Simulation summary

Formula; Space group; System; Theory; Remark; Result
Zr-Ti-Ga compound Zr2TiGa2; C2/m; Ta incorporated on the Ti sublattice, 1 in 7; r²SCAN+SOC; -; N(E) within ~0.4 eV of E_F 0.864 states/eV per atom
Ca-Zn-Ga-Al compound Ca2ZnGa3Al4; P-4m2; -; TM; doubtful; N(E) within ~0.4 eV of E_F 0.240 states/eV per atom
MnPt3Ni8; P2/m; neutral Ni vacancy (site 5 of 5), 24-atom cell; GGA-PBEsol; -; "N(E) within ~0.4 eV of E_F 1.479 states/eV per atom; spin polarization P close to the Fermi level -29.57 %; net spin magnetization integrated over the cell 17.18 μ_B; largest atomic spin magnetic moment 3.259 μ_B"
zirconium titanium nitride (ZrTi2N3); P-3m1; C incorporated on the N sublattice (site 2 of 4), 1 in 24; AM05; -; N(E) within ~0.4 eV of E_F 0.372 states/eV per atom
Gd-Ag-Cu compound GdAgCu4; F-43m; -; optB88-vdW+U; -; "N(E) within ~0.4 eV of E_F 0.455 states/eV per atom; spin polarization P close to the Fermi level -4.90 %; largest atomic spin magnetic moment 6.921 μ_B"
Sr-Zn-Ga compound Sr3Zn8Ga3; P-1; -; HISS; -; N(E) within ~0.4 eV of E_F 0.327 states/eV per atom
2H-TaSe2; P63/mmc; Ru substituting for Ta, 1 in 8; DFT-LDA; -; "N(E) within ~0.4 eV of E_F 0.482 states/eV per atom; net spin magnetization integrated over the cell 0.005 μ_B; largest atomic spin magnetic moment 0.001 μ_B"
W-Al compound WAl12; Im-3; Ti incorporated on the W sublattice, 1 in 4; BEEF-vdW; -; N(E) within ~0.4 eV of E_F 0.414 states/eV per atom